Task: estimate the r2SCAN+rVV10 with HSE06 band edges result for the In₂O₃(100)/CaO₂(001) heterojunction.
Answer: ΔE_v (In₂O₃ relative to CaO₂) -0.712 eV and ΔE_c (In₂O₃ relative to CaO₂) -3.22 eV